Relaxed structures from a DFT study of atomic Cl adsorbed on Co/Si-terminated CoSi(100) precovered with 6.8 CH3 per nm²

They can include metastable forms and reference structures, such as a clean host or a free molecule. Learned potentials proposed many of the starting structures, and made any amorphous part.

A slab (C8ClCo48H24Si48), relaxed in rev-vdW-DF2 with the first 48 atoms held:
129
Lattice="12.4992 0 0 -3.1248 9.3744 0 0 0 22.5" pbc="T T F"
Co 0 2.219 6
Co 6.25 2.219 6
Co 3.125 5.344 6
Co 9.374 5.344 6
Co 0 8.469 6
Co 6.25 8.469 6
Si 0.983 0 6.055
Si 7.232 0 6.055
Si 4.107 3.125 6.055
Si 10.357 3.125 6.055
Si 0.983 6.25 6.055
Si 7.232 6.25 6.055
Si 4.687 0.58 6.874
Si 10.937 0.58 6.874
Co 2.468 1.562 6.929
Co 8.718 1.562 6.929
Si 1.562 3.704 6.874
Si 7.812 3.704 6.874
Co -0.657 4.687 6.929
Co 5.593 4.687 6.929
Si -1.562 6.829 6.874
Si 4.687 6.829 6.874
Co 2.468 7.812 6.929
Co 8.718 7.812 6.929
Co 4.687 2.468 8.21
Co 10.937 2.468 8.21
Co 1.562 5.593 8.21
Co 7.812 5.593 8.21
Co -1.562 8.718 8.21
Co 4.687 8.718 8.21
Si 0.58 1.562 8.264
Si 6.829 1.562 8.264
Si 3.704 4.687 8.264
Si 9.954 4.687 8.264
Si 0.58 7.812 8.264
Si 6.829 7.812 8.264
Co 5.344 0 9.139
Co 11.594 0 9.139
Si 3.125 0.983 9.084
Si 9.374 0.983 9.084
Co 2.219 3.125 9.139
Co 8.469 3.125 9.139
Si 0 4.107 9.084
Si 6.25 4.107 9.084
Co -0.906 6.25 9.139
Co 5.344 6.25 9.139
Si 3.125 7.232 9.084
Si 9.374 7.232 9.084
Co 0.017 2.223 10.42
Co 6.263 2.22 10.426
Co 9.399 5.342 10.404
Co 3.149 5.368 10.411
Co 0.028 8.489 10.41
Co 6.259 8.491 10.409
Si 0.981 0.007 10.477
Si 7.225 0.002 10.501
Si 4.103 3.109 10.498
Si 10.36 3.092 10.51
Si 7.232 6.247 10.464
Si 0.988 6.26 10.479
Si 4.687 0.568 11.349
Si 10.952 0.556 11.338
Si 1.578 3.676 11.307
Si 7.835 3.679 11.297
Co -0.638 4.622 11.344
Co 5.611 4.632 11.335
Si -1.531 6.788 11.296
Si 4.706 6.808 11.315
Co 8.728 7.761 11.326
Co 2.482 1.53 11.362
Co 8.748 1.525 11.36
Co 2.47 7.801 11.402
Co 1.586 5.581 12.526
Co 7.847 5.592 12.517
Co -1.542 8.691 12.513
Co 4.709 2.481 12.593
Co 10.987 2.452 12.627
Co 4.69 8.711 12.575
Si 6.883 1.575 12.814
Si 3.698 4.715 12.773
Si 9.96 4.674 12.764
Si 0.58 7.829 12.801
Si 6.811 7.846 12.756
Si 0.616 1.547 12.863
Co -0.874 6.165 13.396
Co 5.409 6.174 13.376
Co 8.528 9.276 13.393
Co 2.293 3.046 13.468
Co 8.545 3.055 13.457
Si 9.503 7.131 13.542
Co 2.258 9.37 13.481
Si 0.151 4.035 13.59
Si 6.403 4.032 13.582
Si 3.281 7.157 13.687
Si 3.144 0.881 13.765
Si 9.508 0.912 13.78
C 5.783 4.832 15.218
C -0.458 4.85 15.227
H -0.919 5.912 15.158
H 5.385 5.914 15.156
C 8.867 7.822 15.225
H 8.532 8.92 15.212
C 2.394 3.317 15.444
C 8.708 3.486 15.402
C 2.564 0.282 15.502
Cl 5.673 0.918 15.471
C 2.837 7.02 15.546
C 9.149 0.408 15.595
H 1.482 0.451 15.601
H 8.697 4.571 15.59
H 8.012 7.266 15.632
H -0.353 8.581 15.597
H -1.241 4.273 15.732
H 4.968 4.266 15.685
H 2.314 4.379 15.693
H 6.113 8.69 15.684
H 3.364 2.937 15.796
H 9.656 3.074 15.773
H 1.773 7.202 15.752
H 8.137 0.707 15.898
H 6.631 4.919 15.909
H 0.402 4.993 15.893
H 3.114 6.024 15.92
H 9.707 7.822 15.935
H 1.595 2.771 15.968
H 7.884 3.008 15.954
H 3.424 7.781 16.08
H 3.091 0.823 16.296
H 9.882 0.886 16.265

A slab (C8ClCo48H24Si48), relaxed in rev-vdW-DF2 with the first 48 atoms held:
129
Lattice="12.4992 0 0 -3.1248 9.3744 0 0 0 22.5" pbc="T T F"
Co 0 2.219 6
Co 6.25 2.219 6
Co 3.125 5.344 6
Co 9.374 5.344 6
Co 0 8.469 6
Co 6.25 8.469 6
Si 0.983 0 6.055
Si 7.232 0 6.055
Si 4.107 3.125 6.055
Si 10.357 3.125 6.055
Si 0.983 6.25 6.055
Si 7.232 6.25 6.055
Si 4.687 0.58 6.874
Si 10.937 0.58 6.874
Co 2.468 1.562 6.929
Co 8.718 1.562 6.929
Si 1.562 3.704 6.874
Si 7.812 3.704 6.874
Co -0.657 4.687 6.929
Co 5.593 4.687 6.929
Si -1.562 6.829 6.874
Si 4.687 6.829 6.874
Co 2.468 7.812 6.929
Co 8.718 7.812 6.929
Co 4.687 2.468 8.21
Co 10.937 2.468 8.21
Co 1.562 5.593 8.21
Co 7.812 5.593 8.21
Co -1.562 8.718 8.21
Co 4.687 8.718 8.21
Si 0.58 1.562 8.264
Si 6.829 1.562 8.264
Si 3.704 4.687 8.264
Si 9.954 4.687 8.264
Si 0.58 7.812 8.264
Si 6.829 7.812 8.264
Co 5.344 0 9.139
Co 11.594 0 9.139
Si 3.125 0.983 9.084
Si 9.374 0.983 9.084
Co 2.219 3.125 9.139
Co 8.469 3.125 9.139
Si 0 4.107 9.084
Si 6.25 4.107 9.084
Co -0.906 6.25 9.139
Co 5.344 6.25 9.139
Si 3.125 7.232 9.084
Si 9.374 7.232 9.084
Co 0.006 2.24 10.411
Co 6.278 2.246 10.411
Co 3.145 5.347 10.425
Co 9.392 5.341 10.423
Co 0.022 8.468 10.402
Co 6.272 8.486 10.409
Si 7.236 0.009 10.47
Si 4.107 3.137 10.478
Si 10.35 3.127 10.502
Si 0.985 6.217 10.507
Si 7.234 6.231 10.497
Si -2.143 9.371 10.463
Si 4.714 0.539 11.293
Si 10.956 0.561 11.309
Co 2.473 1.514 11.325
Si 1.572 3.68 11.339
Si 7.826 3.697 11.34
Si -1.538 6.802 11.303
Si 4.707 6.789 11.329
Co 2.479 7.752 11.338
Co 8.741 7.755 11.333
Co 8.714 1.547 11.402
Co -0.627 4.654 11.356
Co 5.616 4.657 11.397
Co 4.697 2.437 12.51
Co -1.527 8.72 12.518
Co 4.7 8.704 12.512
Co 10.93 2.466 12.581
Co 1.606 5.581 12.626
Co 7.85 5.605 12.596
Si 6.82 7.835 12.744
Si 0.554 1.597 12.755
Si 6.82 1.586 12.786
Si 3.726 4.669 12.845
Si 10.019 4.694 12.828
Si 0.583 7.804 12.765
Co 2.269 3.029 13.395
Co 2.249 9.303 13.396
Co 8.519 9.296 13.376
Si 3.246 0.884 13.542
Co 8.505 3.161 13.487
Co -0.83 6.176 13.469
Co 5.406 6.177 13.5
Si 9.521 0.892 13.638
Si 3.236 7.171 13.573
Si 9.54 7.175 13.584
Si 6.276 3.958 13.743
Si 0.118 4.039 13.793
H 8.489 9.053 15.144
C 2.623 1.579 15.227
H 2.294 2.678 15.215
C 8.689 4.162 15.207
C 2.679 8 15.22
C 8.912 7.978 15.217
H 2.268 9.08 15.171
H 9.709 4.531 15.377
C -0.649 6.607 15.417
C 8.956 0.793 15.467
C 5.683 3.432 15.498
H 7.998 4.978 15.46
H 1.77 1.026 15.643
H 7.93 1.147 15.644
H 5.779 2.338 15.583
C -0.197 3.512 15.618
H 4.629 3.714 15.631
H -0.638 7.695 15.585
H -0.128 2.417 15.687
Cl 5.684 6.567 15.658
H 1.892 7.443 15.742
H 8.092 7.419 15.69
H 0.297 6.188 15.785
H 3.579 8.08 15.844
H 5.882 9.103 15.754
H 3.469 1.579 15.93
H 8.494 3.305 15.875
H 9.761 8.09 15.903
H -1.18 3.821 15.993
H -1.466 6.169 16.011
H 9.655 1.376 16.087
H 6.266 3.923 16.285
H 0.571 3.962 16.267

A slab (C8ClCo48H24Si48), relaxed in rev-vdW-DF2 with the first 48 atoms held:
129
Lattice="12.4992 0 0 -3.1248 9.3744 0 0 0 22.5" pbc="T T F"
Co 0 2.219 6
Co 6.25 2.219 6
Co 3.125 5.344 6
Co 9.374 5.344 6
Co 0 8.469 6
Co 6.25 8.469 6
Si 0.983 0 6.055
Si 7.232 0 6.055
Si 4.107 3.125 6.055
Si 10.357 3.125 6.055
Si 0.983 6.25 6.055
Si 7.232 6.25 6.055
Si 4.687 0.58 6.874
Si 10.937 0.58 6.874
Co 2.468 1.562 6.929
Co 8.718 1.562 6.929
Si 1.562 3.704 6.874
Si 7.812 3.704 6.874
Co -0.657 4.687 6.929
Co 5.593 4.687 6.929
Si -1.562 6.829 6.874
Si 4.687 6.829 6.874
Co 2.468 7.812 6.929
Co 8.718 7.812 6.929
Co 4.687 2.468 8.21
Co 10.937 2.468 8.21
Co 1.562 5.593 8.21
Co 7.812 5.593 8.21
Co -1.562 8.718 8.21
Co 4.687 8.718 8.21
Si 0.58 1.562 8.264
Si 6.829 1.562 8.264
Si 3.704 4.687 8.264
Si 9.954 4.687 8.264
Si 0.58 7.812 8.264
Si 6.829 7.812 8.264
Co 5.344 0 9.139
Co 11.594 0 9.139
Si 3.125 0.983 9.084
Si 9.374 0.983 9.084
Co 2.219 3.125 9.139
Co 8.469 3.125 9.139
Si 0 4.107 9.084
Si 6.25 4.107 9.084
Co -0.906 6.25 9.139
Co 5.344 6.25 9.139
Si 3.125 7.232 9.084
Si 9.374 7.232 9.084
Co 0.009 2.223 10.406
Co 6.265 2.218 10.426
Co 9.398 5.345 10.406
Co 3.141 5.365 10.416
Co 0.033 8.484 10.408
Co 6.258 8.489 10.411
Si 4.106 3.113 10.487
Si 10.353 3.103 10.513
Si 7.232 6.243 10.474
Si 0.986 6.26 10.48
Si -2.138 9.37 10.474
Si 4.102 9.371 10.505
Si 4.694 0.557 11.35
Si 10.948 0.558 11.325
Si 1.554 3.683 11.31
Si 7.839 3.684 11.3
Co 5.617 4.629 11.338
Co -0.653 4.657 11.314
Si -1.532 6.79 11.302
Si 4.701 6.803 11.319
Co 8.735 7.755 11.329
Co 2.482 1.522 11.354
Co 8.744 1.525 11.383
Co 2.47 7.793 11.392
Co 1.571 5.596 12.54
Co 7.864 5.59 12.534
Co -1.522 8.675 12.517
Co 4.697 2.475 12.579
Co 10.983 2.469 12.625
Co 4.693 8.698 12.579
Si 0.602 1.523 12.77
Si 6.856 1.574 12.802
Si 3.694 4.722 12.774
Si 9.998 4.673 12.845
Si 0.592 7.805 12.836
Si 6.814 7.843 12.756
Co 2.245 3.068 13.395
Co 5.42 6.168 13.375
Co 8.531 9.283 13.374
Co 8.542 3.072 13.451
Co -0.86 6.12 13.503
Co 2.275 9.336 13.484
Si 0.091 4.043 13.59
Si 6.39 4.018 13.577
Si 9.516 7.137 13.562
Si 3.192 0.913 13.715
Si 3.275 7.151 13.715
Si 9.534 0.91 13.751
H 2.1 3.129 15.162
C 1.002 3.469 15.21
C 5.752 4.778 15.225
H 5.378 5.863 15.176
C 8.805 7.857 15.198
H 8.462 8.955 15.153
C 8.811 3.632 15.35
H 1.503 0.533 15.549
C 2.601 0.573 15.512
Cl 5.694 0.703 15.54
H 8.669 4.706 15.537
C -0.858 6.234 15.496
C 9.156 0.508 15.583
H 4.913 4.205 15.643
C 2.872 6.83 15.558
H 7.93 7.307 15.569
H 0.464 2.645 15.697
H 9.828 3.354 15.665
H 6.139 8.798 15.738
H 2.95 5.752 15.772
H 0.156 6.009 15.848
H 1.875 7.19 15.837
H -1.098 7.253 15.819
H 8.135 0.795 15.861
H 8.078 3.06 15.941
H 1.061 4.344 15.871
H 6.581 4.825 15.944
H -0.108 8.99 15.852
H -1.561 5.535 15.974
H 9.592 7.882 15.964
H 9.874 1.043 16.224
H 2.967 1.355 16.191
H 3.608 7.38 16.165

A slab (C8ClCo48H24Si48), relaxed in rev-vdW-DF2 with the first 48 atoms held:
129
Lattice="12.4992 0 0 -3.1248 9.3744 0 0 0 22.5" pbc="T T F"
Co 0 2.219 6
Co 6.25 2.219 6
Co 3.125 5.344 6
Co 9.374 5.344 6
Co 0 8.469 6
Co 6.25 8.469 6
Si 0.983 0 6.055
Si 7.232 0 6.055
Si 4.107 3.125 6.055
Si 10.357 3.125 6.055
Si 0.983 6.25 6.055
Si 7.232 6.25 6.055
Si 4.687 0.58 6.874
Si 10.937 0.58 6.874
Co 2.468 1.562 6.929
Co 8.718 1.562 6.929
Si 1.562 3.704 6.874
Si 7.812 3.704 6.874
Co -0.657 4.687 6.929
Co 5.593 4.687 6.929
Si -1.562 6.829 6.874
Si 4.687 6.829 6.874
Co 2.468 7.812 6.929
Co 8.718 7.812 6.929
Co 4.687 2.468 8.21
Co 10.937 2.468 8.21
Co 1.562 5.593 8.21
Co 7.812 5.593 8.21
Co -1.562 8.718 8.21
Co 4.687 8.718 8.21
Si 0.58 1.562 8.264
Si 6.829 1.562 8.264
Si 3.704 4.687 8.264
Si 9.954 4.687 8.264
Si 0.58 7.812 8.264
Si 6.829 7.812 8.264
Co 5.344 0 9.139
Co 11.594 0 9.139
Si 3.125 0.983 9.084
Si 9.374 0.983 9.084
Co 2.219 3.125 9.139
Co 8.469 3.125 9.139
Si 0 4.107 9.084
Si 6.25 4.107 9.084
Co -0.906 6.25 9.139
Co 5.344 6.25 9.139
Si 3.125 7.232 9.084
Si 9.374 7.232 9.084
Co 0.012 2.219 10.412
Co 6.267 2.216 10.428
Co 9.395 5.347 10.404
Co 3.14 5.361 10.416
Co 0.032 8.485 10.408
Co 6.257 8.492 10.417
Si 4.108 3.109 10.493
Si 10.354 3.099 10.51
Si 7.231 6.244 10.475
Si 0.985 6.258 10.473
Si -2.138 9.371 10.477
Si 4.101 9.372 10.514
Si 4.697 0.562 11.337
Si 10.951 0.56 11.329
Si 1.561 3.675 11.312
Si 7.839 3.682 11.305
Co 5.619 4.628 11.338
Co -0.663 4.662 11.289
Si -1.53 6.788 11.305
Si 4.701 6.805 11.319
Co 8.735 7.753 11.334
Co 2.491 1.518 11.362
Co 8.749 1.529 11.386
Co 2.469 7.787 11.381
Co 1.569 5.593 12.532
Co 7.864 5.592 12.535
Co -1.523 8.668 12.52
Co 4.712 2.473 12.59
Co 10.989 2.478 12.637
Co 4.688 8.7 12.594
Si 0.61 1.524 12.784
Si 6.867 1.562 12.824
Si 3.694 4.708 12.765
Si 9.994 4.677 12.834
Si 0.59 7.806 12.833
Si 6.812 7.847 12.765
Co 2.249 3.058 13.415
Co 5.412 6.168 13.376
Co 8.535 9.284 13.37
Co 8.536 3.072 13.464
Si 0.083 4.041 13.519
Co -0.851 6.101 13.522
Co 2.288 9.342 13.47
Si 6.389 4.027 13.581
Si 9.519 7.134 13.565
Si 3.229 0.894 13.73
Si 3.27 7.138 13.7
Si 9.539 0.925 13.772
C 5.74 4.797 15.226
H 5.379 5.89 15.168
C 8.839 7.856 15.21
H 8.522 8.958 15.167
C 5.643 0.621 15.335
C 8.793 3.643 15.364
C 2.612 0.573 15.518
H 5.402 1.676 15.534
Cl 1.226 3.442 15.466
H 8.673 4.724 15.523
C -0.866 6.164 15.517
C 2.822 6.839 15.538
H 6.691 0.435 15.592
H 1.516 0.621 15.555
C 9.282 0.553 15.639
H 4.886 4.248 15.646
H 7.961 7.32 15.596
H 9.802 3.35 15.689
H 2.911 5.764 15.756
H -0.986 7.205 15.841
H 1.799 7.153 15.779
H 6.105 8.839 15.793
H -0.18 8.952 15.843
H 0.096 5.785 15.882
H 8.049 3.113 15.98
H 6.563 4.847 15.952
H -1.667 5.557 15.963
H 9.642 7.865 15.959
H 1.885 9.361 15.969
H 8.384 1.019 16.056
H 10.151 0.955 16.186
H 3.013 1.325 16.21
H 3.525 7.404 16.17

A slab (C8ClCo48H24Si48), relaxed in rev-vdW-DF2 with the first 48 atoms held:
129
Lattice="12.4992 0 0 -3.1248 9.3744 0 0 0 22.5" pbc="T T F"
Co 0 2.219 6
Co 6.25 2.219 6
Co 3.125 5.344 6
Co 9.374 5.344 6
Co 0 8.469 6
Co 6.25 8.469 6
Si 0.983 0 6.055
Si 7.232 0 6.055
Si 4.107 3.125 6.055
Si 10.357 3.125 6.055
Si 0.983 6.25 6.055
Si 7.232 6.25 6.055
Si 4.687 0.58 6.874
Si 10.937 0.58 6.874
Co 2.468 1.562 6.929
Co 8.718 1.562 6.929
Si 1.562 3.704 6.874
Si 7.812 3.704 6.874
Co -0.657 4.687 6.929
Co 5.593 4.687 6.929
Si -1.562 6.829 6.874
Si 4.687 6.829 6.874
Co 2.468 7.812 6.929
Co 8.718 7.812 6.929
Co 4.687 2.468 8.21
Co 10.937 2.468 8.21
Co 1.562 5.593 8.21
Co 7.812 5.593 8.21
Co -1.562 8.718 8.21
Co 4.687 8.718 8.21
Si 0.58 1.562 8.264
Si 6.829 1.562 8.264
Si 3.704 4.687 8.264
Si 9.954 4.687 8.264
Si 0.58 7.812 8.264
Si 6.829 7.812 8.264
Co 5.344 0 9.139
Co 11.594 0 9.139
Si 3.125 0.983 9.084
Si 9.374 0.983 9.084
Co 2.219 3.125 9.139
Co 8.469 3.125 9.139
Si 0 4.107 9.084
Si 6.25 4.107 9.084
Co -0.906 6.25 9.139
Co 5.344 6.25 9.139
Si 3.125 7.232 9.084
Si 9.374 7.232 9.084
Co 0.029 2.22 10.409
Co 6.253 2.213 10.419
Co 3.15 5.375 10.413
Co 9.395 5.364 10.4
Co 0.014 8.483 10.42
Co 6.27 8.475 10.415
Si 4.1 3.109 10.491
Si 10.363 3.114 10.47
Si 0.986 6.266 10.484
Si 7.231 6.26 10.476
Si -2.148 9.361 10.507
Si 4.108 9.353 10.506
Si 4.679 0.558 11.347
Si 10.96 0.555 11.317
Co 8.754 1.502 11.336
Si 1.587 3.674 11.302
Si 7.833 3.675 11.286
Co -0.64 4.638 11.325
Co 5.596 4.636 11.332
Si -1.553 6.801 11.323
Si 4.718 6.809 11.332
Co 2.478 1.519 11.356
Co 2.492 7.794 11.41
Co 8.724 7.784 11.366
Co 10.998 2.478 12.533
Co 1.589 5.575 12.525
Co 7.828 5.578 12.515
Co 4.685 2.475 12.585
Co -1.557 8.685 12.591
Co 4.747 8.716 12.61
Si 6.839 1.587 12.735
Si 9.94 4.712 12.745
Si 0.625 1.535 12.845
Si 3.694 4.705 12.78
Si 0.589 7.832 12.809
Si 6.869 7.796 12.855
Co 8.498 3.057 13.375
Co -0.849 6.168 13.386
Co 5.408 6.161 13.402
Co 2.281 3.031 13.472
Co 8.513 9.308 13.484
Co 2.3 9.356 13.472
Si 9.525 0.942 13.586
Si 0.143 4.021 13.553
Si 6.376 4.018 13.569
Si 9.491 7.142 13.736
Si 3.291 7.155 13.706
Si 3.177 0.881 13.782
H 8.412 2.826 15.127
C 8.964 1.811 15.209
C -0.549 4.755 15.196
C 5.816 4.797 15.241
H -0.902 5.852 15.161
H 5.451 5.888 15.208
C 11.672 0.323 15.442
C 2.356 3.31 15.444
Cl 5.814 0.838 15.469
C 9.019 6.629 15.531
C 2.746 0.299 15.558
H 11.809 1.397 15.645
H 11.088 4.202 15.592
H 9.066 5.533 15.613
C 2.846 6.96 15.559
H 1.675 0.431 15.738
H 5.007 4.238 15.726
H 2.209 4.364 15.694
H -0.125 8.607 15.652
H 8.228 1.211 15.761
H 9.846 2.029 15.819
H 3.345 2.989 15.803
H 8.005 6.965 15.79
H 1.779 7.13 15.765
H 0.26 4.783 15.938
H 6.698 4.847 15.895
H 3.126 5.955 15.9
H 9.395 9.151 15.864
H 1.59 2.712 15.96
H 7.639 9.351 15.958
H 3.428 7.708 16.115
H 9.728 7.07 16.249
H 3.309 0.869 16.305

A slab (C8Co48H24Si48), relaxed in rev-vdW-DF2 with the first 48 atoms held:
128
Lattice="12.4992 0 0 -3.1248 9.3744 0 0 0 22.5" pbc="T T F"
Co 0 2.219 6
Co 6.25 2.219 6
Co 3.125 5.344 6
Co 9.374 5.344 6
Co 0 8.469 6
Co 6.25 8.469 6
Si 0.983 0 6.055
Si 7.232 0 6.055
Si 4.107 3.125 6.055
Si 10.357 3.125 6.055
Si 0.983 6.25 6.055
Si 7.232 6.25 6.055
Si 4.687 0.58 6.874
Si 10.937 0.58 6.874
Co 2.468 1.562 6.929
Co 8.718 1.562 6.929
Si 1.562 3.704 6.874
Si 7.812 3.704 6.874
Co -0.657 4.687 6.929
Co 5.593 4.687 6.929
Si -1.562 6.829 6.874
Si 4.687 6.829 6.874
Co 2.468 7.812 6.929
Co 8.718 7.812 6.929
Co 4.687 2.468 8.21
Co 10.937 2.468 8.21
Co 1.562 5.593 8.21
Co 7.812 5.593 8.21
Co -1.562 8.718 8.21
Co 4.687 8.718 8.21
Si 0.58 1.562 8.264
Si 6.829 1.562 8.264
Si 3.704 4.687 8.264
Si 9.954 4.687 8.264
Si 0.58 7.812 8.264
Si 6.829 7.812 8.264
Co 5.344 0 9.139
Co 11.594 0 9.139
Si 3.125 0.983 9.084
Si 9.374 0.983 9.084
Co 2.219 3.125 9.139
Co 8.469 3.125 9.139
Si 0 4.107 9.084
Si 6.25 4.107 9.084
Co -0.906 6.25 9.139
Co 5.344 6.25 9.139
Si 3.125 7.232 9.084
Si 9.374 7.232 9.084
Co 0.007 2.243 10.417
Co 6.28 2.229 10.411
Co 3.132 5.341 10.419
Co 9.395 5.348 10.421
Co 0.022 8.472 10.41
Co 6.271 8.491 10.409
Si 0.983 0.003 10.47
Si 7.234 0.013 10.48
Si 4.109 3.118 10.481
Si 10.349 3.122 10.513
Si 0.978 6.222 10.505
Si 7.233 6.239 10.488
Si 4.725 0.542 11.309
Si 10.951 0.565 11.322
Co 2.49 1.513 11.332
Si 1.571 3.679 11.337
Si 7.829 3.691 11.325
Si -1.541 6.808 11.306
Si 4.694 6.808 11.276
Co 2.48 7.753 11.34
Co 8.74 7.765 11.332
Co 8.722 1.544 11.384
Co 5.62 4.624 11.355
Co -0.641 4.655 11.374
Co 4.733 2.45 12.535
Co -1.525 8.73 12.53
Co 4.706 8.72 12.528
Co 10.942 2.461 12.601
Co 1.58 5.583 12.617
Co 7.85 5.607 12.569
Si 0.569 1.601 12.775
Si 6.843 1.58 12.842
Si 3.707 4.686 12.792
Si 9.999 4.685 12.841
Si 0.583 7.803 12.772
Si 6.828 7.864 12.77
Co 5.384 6.223 13.303
Co 2.291 3.034 13.389
Co 2.257 9.287 13.416
Co 8.532 9.31 13.384
Co 8.524 3.095 13.479
Co -0.848 6.192 13.477
Si 3.264 0.895 13.56
Si 3.262 7.153 13.568
Si 9.514 7.169 13.572
Si 9.516 0.913 13.711
Si 6.368 4.059 13.661
Si 0.137 4.035 13.77
C 2.678 1.639 15.241
H 2.337 2.735 15.202
C 8.857 7.932 15.219
C 2.729 7.957 15.244
H 2.299 9.034 15.199
H 8.479 9.021 15.164
C 8.695 3.636 15.386
C -0.664 6.681 15.404
C 9.013 0.508 15.524
C 5.666 4.12 15.46
H 4.605 4.406 15.485
C -0.142 3.618 15.627
H 8.569 4.711 15.586
H 8.009 7.372 15.641
H -0.68 7.769 15.573
H 7.971 0.791 15.731
H 1.842 1.096 15.704
H -0.171 2.525 15.75
H 9.702 3.331 15.694
H 6.005 8.801 15.694
H 0.291 6.279 15.771
H 1.956 7.391 15.776
H 3.547 1.668 15.915
H 5.754 3.109 15.894
H 9.679 7.991 15.943
H 3.628 8.067 15.865
H 7.964 3.076 15.987
H -1.066 4.05 16.024
H -1.475 6.217 15.987
H 6.24 4.814 16.091
H 9.67 1.058 16.216
H 0.699 4.022 16.213
